Computed values

At the r2SCAN+rVV10 level, As3Cd2PSn2 (#5) shows an energy to give off solid Cd of 0.42 eV per Cd atom.